Simulation summary

## molybdenum cluster containing 6 atoms, supported on ruthenium(0001), lowest-energy 2D structure, lying flat
r²SCAN+rVV10 results
minimum intra-cluster Mo-Mo bond length: 2.44 Å
minimum distance to surface Ru atoms: 2.36 Å
Bader charge transfer from the cluster to the support (positive when the cluster loses electrons): 1.70 e
cluster-projected net spin moment, Hirshfeld scheme: 0.7 μB
metal–support adhesion energy of the whole cluster, with the free cluster held in its adsorbed shape (positive if bound): 20.81 eV

## monoclinic HfO2 (P21/c), Au on Hf's site
r²SCAN results
Bader charge of the Au atom in charge state +1: 1.70 e
Bader charge of the Au atom in charge state -1: 1.23 e
Bader charge of the Au atom in charge state -2: 0.92 e
Bader charge of the Au atom in charge state -3: 0.40 e

## (101) surface of α-cristobalite SiO2 with 4.9 Si–H bonds per nm², reaction Si-H* + aniline → Si-NHPh* + H2, A = 1.63 nm² per cell
ωB97M-V//r²SCAN+rVV10 with a CCSD(T) cluster correction results
remark: r2SCAN+rVV10 missed its lab check on barriers
transition-state energy referenced to the reactants at infinite separation: 1.56 eV

## silicon (100)-(2×1) with a single hydrogen on each dimer atom, etch step (*Si)SiF3 + F2(g) → *SiF + SiF4(g) (F2 breaking the last Si-Si back bond; once the site has reacted with 2 HF), surface area of 1.18 nm² per cell
RPBE//r²SCAN+rVV10 results
remark: not checked against measurements
reaction energy from the separated reactants to the separated products: -7.91 eV

## wurtzite BeO (P63mc), Ta_Be defect
r²SCAN results
remark: the spin is unsure
μ_Ta in the PAW sphere at defect charge state q = +2: 0.72 μB
μ_Ta in the PAW sphere at defect charge state q = +1: 1.39 μB
μ_Ta in the PAW sphere at defect charge state q = -4: 0.53 μB

## reaction NbCp(CO)4(g) + 2 SiH4(g) → NbSi2(s) + 5/3 CH3CCH(g) + 4 CO(g) + 19/6 H2(g)
CCSD(T) with measured sublimation enthalpies and rev-vdW-DF2's formation energy of the solid results
ΔHr at 298 K: 2.00 eV

## a-InGaO (In:Ga = 1:1), O atom (bonded to 2 In and 1 Ga at 1.86 to 2.11 Å), defect-free, melt-quenched sample 3
LAK on r²SCAN geometries results
remark: such values missed their lab check; a learned potential made the glass
oxygen-17 quadrupolar coupling C_Q: 5.23 MHz

## (110) surface of non-polar orthorhombic (Pbcn) ZrO2, with water at a chemical potential of -1.5 eV from a free molecule's energy at 0 K, lowest termination found
r²SCAN+rVV10 results
remark: not checked against measurements; the Pbcn crystal isn't quite a minimum
water coverage: 5.1 H2O per nm²

## Pt(111) (clean surface), reaction [C5H6O2]H* + MoO2Cl2 → [C5H6O2]MoOCl2(OH)* at a full inhibitor layer of acetylacetone (enol) (bound by Hacac → C5H7O2* + ½ H2; 2.4 per nm²), A = 1.67 nm² per cell
r²SCAN+rVV10 results
shorter reacting H–O bond distance at the saddle point: 1.18 Å
transition-state H-O distance of the reacting pairs, longer of the two: 1.24 Å
length of the reacting Mo–O bond in the transition-state structure: 2.79 Å

## vacant Ti site in amorphous Ti42Si8N50, mean across local environments, one per site
PBEsol on r²SCAN geometries results
remark: not checked against measurements; a learned potential made the glass; sites were chosen for an easy hop of the host's atom
energy to form the vacancy, with the removed Ti atom placed in bulk Ti: 3.85 eV

## amorphous InGaZnO4, O atom (bonded to 2 In, 1 Ga and 1 Zn; 3.34 Å from the defect) at interstitial H (charge -1; as a hydroxyl; nearest metals Zn at 2.3 Å, Ga at 2.4 Å, Zn at 2.6 Å, Ga at 2.7 Å and Zn at 2.7 Å)
LAK on r²SCAN geometries results
remark: such values missed their lab check; a learned potential made the glass; the structure isn't a minimum in HSE06; it may ionize in a larger cell; metals trap two of the electrons, and in HSE06 such forms are almost never as stable as charge +1; includes a lasting rearrangement of the glass
oxygen-17 quadrupolar coupling C_Q: 3.54 MHz

## Si–C bond cleavage in the SiC or SiCO cluster model Si(CH2SiH3)2(OH)-CH2SiH3 by HF in aqueous solution, 1 M etchant, +3 explicit H2O, dissociative route
LC-ωPBE-D3(BJ)/SMD//B3LYP-D4 results
remark: this method missed its lab check; no saddle was found, so a constrained structure stands in for it
G(TS3) − G(separated reactants) at 25 °C for forming the Si–F bond with 3 H transfers: 132.7 kJ/mol

## the gas-phase reaction SiHF3 → SiF2 + HF
rev-vdW-DF2//PBE0-D3(BJ) results
remark: the same calculation in ωB97M-V missed its lab check on main-group barriers
activation enthalpy at 298 K (one step): 318.9 kJ/mol

## dissociation of adsorbed SiHI2 into adsorbed SiI2 and H on the Co/Si-terminated CoSi(100) surface
harmonic transition-state theory on r²SCAN+rVV10//rev-vdW-DF2 results
remark: the same calculation in rev-vdW-DF2 missed its lab check on barriers; the slab's lower magnetic state isn't used
log10 of the forward rate constant in s⁻¹ at 200 °C: 12.7
log10 of the forward rate constant in s⁻¹ at 300 °C: 12.8
log10 of the forward rate constant in s⁻¹ at 400 °C: 12.9
log10 of the backward rate constant in site⁻¹ s⁻¹ at 300 °C and unit coverages: 12.9

## H-terminated 4H-SiC(0001) (one H per surface Si atom), band of the bend of SiH bonded to three C (8 modes per cell) at the reacting site after the step Si-H* + MoO2Cl2 → Si-MoO2Cl* + HCl, in-plane cell area of 1.0 nm²
GGA-PBEsol results
remark: the product may have lower forms; less sure, as it couples to atoms that were held
intensity-weighted band center in the harmonic approximation: 743 cm-1

## amorphous phase of In-Ga-Zn-O with 2:1:2 cation stoichiometry, O atom (bonded to 1 In, 1 Ga and 1 Zn at 1.83 to 2.14 Å), defect-free, melt-quenched sample 2
r²SCAN results
remark: such values missed their lab check; a learned potential made the glass
oxygen-17 quadrupolar coupling C_Q: -3.37 MHz
electric-field-gradient (EFG) asymmetry η: 0.77

## BPSG with an atomic ratio B:P:Si = 3:2:14 (modeled as Si28B6P4O75), reaction B-O + NH3 → B-NH2 + H-O of one molecule with one B-O bond, unreacted molecule beside a typical bond of length 1.36 Å, where the B under attack has 3 O neighbors and the departing O has 1 B and 1 Si, at 127° to the bond
r²SCAN+rVV10 results
remark: the glass is a bond-switching model
distance of the departing oxygen atom from the attacked boron atom: 1.43 Å
interatomic distance from the attacked B center to the N of the reacting molecule: 1.68 Å
distance between the N of the molecule and the transferred H: 1.03 Å
internuclear distance r from the migrating H to the leaving-group O: 2.61 Å

## cubic Au (Fm-3m), under uniaxial tension along [111], all other stress components relaxed
r²SCAN results
remark: this method missed its lab check; in r2SCAN an instability sets in before the peak
tensile σ_ideal (first true-stress peak): 7.60 GPa
theoretical strength as a fraction of the modulus of elasticity E: 0.112

## wurtzite AlN with Lu on 33.3% of the cation sites, (0001) film at +2% biaxial strain, one quasi-random Al32Lu16N48 cell
GGA-PBEsol results
remark: not checked against measurements
c-axis longitudinal speed of sound under open-circuit conditions: 6.27 km/s

## restructured variant of non-crystalline Si3N4 carrying both NH and F, one impact of a neutral 25 eV Ar atom, incident along the normal, on a line that passes 0.33 Å from H 1.0 Å below the top and 0.78 Å from N 1.8 Å below the top, slab at 0 K
r²SCAN molecular dynamics results
remark: one trajectory, not a mean; a learned potential made the glass
peak depth of the impinging Ar relative to the slab's highest atom (negative on the vacuum side): 2.57 Å
minimum projectile–F distance along the trajectory: 2.20 Å
minimum projectile–H distance along the trajectory: 1.45 Å
minimum projectile–N distance along the trajectory: 1.88 Å
minimum projectile–Si distance along the trajectory: 2.42 Å

## Y-substituted m-phase ZrO2 (P21/c) with an Y cation fraction of 6.25% and a compensating O-vacancy fraction of 1.56%, lattice-matched to the polar phase's (001) plane under -1% biaxial strain, own minimum-energy orientation, cation disorder from a single Zr30Y2O63 SQS
HSE06 on r²SCAN+rVV10 geometries results
remark: not checked against measurements
ΔE_HOMO relative to the polar Pca2_1 film, aligned at the anions: -0.12 eV
ΔEC relative to the polar Pca21 film (aligned at the anions): 0.23 eV

## solid Y(C5Me5)2(allyl), molecular crystal, space group P21/c, 4 formula units per primitive cell
rev-vdW-DF2 results
remark: this method missed its lab check on differences between like compounds; this functional's sublimation energies depend on the pseudopotentials
vibrationless sublimation energy Δ_subE at 0 K: 130.0 kJ/mol
latent heat of sublimation at 298 K, estimated by subtracting 2RT from the static energy: 125.0 kJ/mol
cohesive energy of the crystal relative to unrelaxed molecules: 134.7 kJ/mol
intramolecular energy change on going from the crystal conformation to the relaxed gas-phase conformation: -4.8 kJ/mol

## interstitial H in amorphous Ga-Zn oxide (Ga:Zn = 5:1), charge -1, with H bonded to Zn at 1.70 Å, Ga at 1.73 Å, and 2.35 Å from the nearest O
r²SCAN results
remark: a learned potential made the glass; this method's wavenumbers just missed their lab check
ω_max of H (harmonic): 1596 cm-1
QTAIM charge of H: -0.49 e

## wurtzite Al0.75Sc0.25N with 16.7% La on the cation sublattice, (0001) film, +2% biaxial strain, one Al28Sc12La8N48 SQS, single-domain
r²SCAN results
remark: not checked against measurements
stress-form piezoelectric constant (e33): 2.45 C/m²
stress-form piezoelectric constant (e31): -0.53 C/m²
stress-form piezoelectric constant (e15): -0.38 C/m²
effective piezoelectric stress coefficient e31,f of a clamped film: -1.96 C/m²

## aqueous cleavage of the Si-O bond of Si(OSiH3)2(OH)-OSiH3 (a cluster model of SiO2) by water (helped by acetic acid), plus 3 explicit H2O, etchant conc. 1 M, proceeding associatively
ωB97M-V/SMD//B3LYP-D4 results
remark: this method missed its lab check
electronic energy of the entrance-channel complex relative to the separated-reactant asymptote: -52.1 kJ/mol
electronic energy of the first transition state (Si-O bond formation) relative to the separated reactants: -12.9 kJ/mol
Eel(adduct intermediate) − Eel(separated reactants): -17.1 kJ/mol
electronic energy of transition state 2, where the silicon–oxygen bond breaks and 2 hydrogen transfers occur, relative to infinitely separated reactants: 23.1 kJ/mol
electronic energy of the product complex relative to the isolated reactants: -38.1 kJ/mol

## gaseous GaF3(NCMe)⁺, doublet, cation of: (acetonitrile)trifluorogallium
ωB97X-D3(BJ) results
Ga partial atomic charge (Hirshfeld): 0.83 e
least positive Hirshfeld partial charge among the fluorine atoms: -0.24 e
max. Hirshfeld charge on one F atom: -0.04 e
Hirshfeld charge on the acetonitrile ligand: 0.49 e
spin population (Hirshfeld) of the gallium atom: -0.01
lowest Hirshfeld spin population among the fluorine atoms: 0.00

## MeNH2 adsorbed on TiN(111), with a full layer of NH in the places of the next N, 1.08 intact molecules per nm²
vdW-DF2 results
remark: not checked against measurements; an idealized termination
E_ads (negative for stable adsorption): -0.27 eV

## gaseous 1-dimethylamino-2-propanol (Hdmap), C atom (bonded to 3 H and C), isolated molecule
HSE06 ΔSCF on r²SCAN+rVV10 geometries results
C 1s core ionization energy (vacuum-level reference, calibrated using one measured peak): 290.47 eV
C 1s chemical shift referenced to the carbon atom bonded to 4 H in the free CH4 molecule: -0.37 eV

## Cu(111) (clean surface), reaction [C4H9S]* + AlMe2(OiPr) → Me* + [C4H9S]AlMe(OiPr) (AlMe2(OiPr) = isopropoxodimethylaluminium) at a full inhibitor layer of butanethiol (bound by BuSH → C4H9S* + ½ H2; 6.1 per nm²), less one molecule per cell,, 1.48 nm² periodic slab, gas held at 10 Pa
transition-state theory on optB88-vdW//r²SCAN+rVV10 results
remark: not checked against measurements; an unconfirmed saddle; the separated products may be too high; with estimated vibrations
log10 of the net turnover frequency in s⁻¹ at 150 °C, neglecting competing reactions: -7.1
log10 of the net turnover frequency in s⁻¹ at 250 °C, neglecting competing reactions: -4.8
log10 of the net turnover frequency in s⁻¹ at 350 °C, neglecting competing reactions: -3.3

## surface reaction CH2NHC_ads → CHNHC_ads + H_ads on single-crystal Ir(111)
RPBE//rev-vdW-DF2 results
remark: not checked against measurements
ΔE_rxn (species adsorbed separately): 0.05 eV

## initially bare Al(111), after adsorbing 7.3 Cl per nm², removal of one surface atom as AlCl3(g), 0.83 nm² cell
RPBE//r²SCAN+rVV10 results
remark: not checked against measurements; a rebuilt layer, which a real surface needn't reach; an upper bound
ΔE_removal at the most favorable site found, with any ligands drawn from the surface: 0.57 eV

## B substituting for Al paired with O substituting for N at the 180° domain wall on (10-10) in wurtzite AlN, IDB* zigzag inversion boundary, net charge +1 on the defect, crystal coordinates (0.333, 0.667, 0) and (0.333, 0.667, -0.5) in the non-polar parent cell, defect density on the wall 1 per 93 Å², wall moving as a whole flat front
LDA on r²SCAN+rVV10 geometries results
remark: not checked against measurements; uncorrected for its images' field, which can attract the wall
migration barrier for the domain-wall step through the defect, easier direction: 2.074 eV
activation energy for the domain wall to step through the defect (harder direction): 2.173 eV
overall DW propagation barrier across the defect site (easier direction): 2.976 eV
highest overall energy barrier for domain-wall motion past the defect in the harder direction: 3.391 eV